Simulation summary

Within HSE06 (partly with r2SCAN force constants) + T-matrix, Sn on the P site (SnP) in ZB indium monophosphide (defect charge of -1) (remark: not checked against measurements; the defect's scattering is probably a little low; a charged defect's resonance can depend on the cell's size) is found to have a ν_res, lowest resonant scattering frequency of phonons, sharp or broad, from phase shifts of 1.6 THz.

Within RPBE at r2SCAN's lattice, the complex formed by H at an interstitial site and La on the Zr site (H_i–La_Zr) in zircon-type ZrSiO4 (charge 0, C1 symmetry, local vibrational mode: the 2nd highest of 4, a bend or wag of H across its bond to O) is found to have a vibrational wavenumber in the harmonic approximation using a cell with 96 sites and a single k point of 1247 cm⁻¹.

cubic zinc-blende Zn0.67Mg0.33O with Al substituted on 4.17% of the cation sites and 2.08% of the cation sites left vacant for charge compensation (stress-free, Zn29Mg16Al2O48 SQS supercell, one configuration) was studied in r2SCAN+rVV10, where its Mg effective coordination number equals 4.0, its average bond length of Mg equals 1.958 Å, its Zn effective coordination number equals 3.9, its average bond length of Zn equals 1.968 Å, its Al effective coordination number equals 4.0 and its average bond length of Al equals 1.782 Å.

the fluorite CoSi2 Σ11 (113)[1-10] symmetric tilt boundary with Ti replacing Co (solute coverage of 1.07 nm⁻²) was studied in r²SCAN (remark: not checked against measurements), where its E_seg at the most stable site vs. the same site type in bulk CoSi2 (negative if bound) equals -1.21 eV.

Within r²SCAN, a Ga atom (bonded to 4 O; 2.88 Å from the defect) at an O vacancy (charge +2; the missing O was bonded to 2 In and 1 Ga; nearest metals In at 2.2 Å, In at 2.2 Å, Ga at 2.9 Å, In at 3.1 Å and Ga at 3.2 Å) in amorphous ternary oxide containing indium and gallium in a mole ratio of 2 to 1 (remark: such values missed their lab check; a learned potential made the glass) is found to have a ⁷¹Ga quadrupole coupling C_Q (eQV_zz/h) of -13.7 MHz and an asymmetry parameter η of the electric field gradient tensor of 0.78.

Within TASK on r2SCAN geometries, MgZnO2 (Pmc21) with Nb on 6.25% of the Zn sites (1.3×10²¹ cm⁻³) (ordered alloy, periodic array of neutral dopants, at the undoped r2SCAN lattice, no spin-orbit coupling) (remark: the same calculation in HSE06 missed its lab check) is found to have a calculated Eg(doped) − Eg(undoped), taken between host-like band edges of -0.045 eV.

the gas-phase ligand exchange WH(CH3)5 + SiH4 → WH2(CH3)4 + SiH3CH3 was studied in ωB97M-V//ωB97X-D3(BJ) (remark: not checked against measurements), where its activation enthalpy ΔH‡ at 298 K for the singlet pathway from isolated reactants equals 30.7 kJ mol⁻¹.

Within HISS, a V_O–F complex near the o-Hf0.5Zr0.5O2(100)/a-Al2O3 interface (0.0 Å from interface 1 on the amorphous Al2O3 side) (remark: one site in one model; shallow levels aren't counted) is found to have a most stable charge state for EF at the valence band maximum of orthorhombic Hf0.5Zr0.5O2 of 1 e and a stable charge q for EF at the CBM of orthorhombic Hf0.5Zr0.5O2 of -1 e.

Within r2SCAN ΔSCF on r2SCAN+rVV10 geometries, a surface Si atom (bonded to 3 Si, and to O of the adsorbate; 0.2 Å above the adsorbate-free surface's top heavy atom) beside reacted RuO4 (split into HO3Ru (with H from the slab, on Si) and O (on Si)) on Si(110):H with a single H on every topmost Si atom (adsorbed at a surface density of 0.80 × 10¹⁴ per cm²) (remark: its lab check passed, but had no case like this; other products may be lower) is found to have a Si 2p3/2 BE (vs. E_vac of the adsorbate-free surface, one-point calibration to experiment) of 104.63 eV, a ΔBE(Si 2p3/2) vs. the substrate peak of 0.74 eV, a ΔBE_initial(Si 2p3/2) vs. substrate peak of 0.37 eV and a final-state term of ΔEB(Si 2p3/2) relative to the substrate peak of 0.37 eV.

A Si atom (in SiH2; bonded to 2 H, and to 2 O of the surface) of the adsorbed product of the step SiH3* → SiH2* + H* (earlier: SiH3(NiPr2) dissociates at its bond to NiPr2) on bare wurtzite ZnO(10-10) (coverage 0.75 per nm²) was studied in PBEsol ΔSCF on r2SCAN+rVV10 geometries (remark: its lab check passed, but had no case like this; the product may have lower forms), where its Si 2p3/2 BE (vs. E_vac of the adsorbate-free surface, one-point calibration to experiment) equals 106.38 eV.

H3O⁺-promoted acid hydrolysis of the Si-Br bond of the halogen-etched Si model cluster Si(SiH3)3-Br in water (4 additional explicit water molecules, 1 M etchant, associative mechanism) was studied in PBE0-D3(BJ)/SMD//B3LYP-D4 (remark: this method missed its lab check; no saddle was found, so a constrained structure stands in for it; probably too high, as the hydronium must stay beside the bond), where its G_rel of the 1st TS (forming Si–O bond, 25 °C, zero at separated reactants) equals 51.2 kJ mol⁻¹.

aqueous acid attack by H3O⁺ on cluster-modeled low-k organosilicate (Si(OH)3-CH3) with hydrolytic Si-C bond rupture (6 additional explicit water molecules, 1 M etchant, dissociative pathway) was studied in r2SCAN-D4/SMD//B3LYP-D4 (remark: this method missed its lab check; the change with temperature is unreliable; probably too high, as the hydronium must stay beside the bond), where its log10(k_Eyring/s⁻¹) per bond at 80 °C with 1 mol/L etchant equals -11.7 and its log10(k_Eyring/s⁻¹) per bond at 160 °C with 1 mol/L etchant equals -8.9.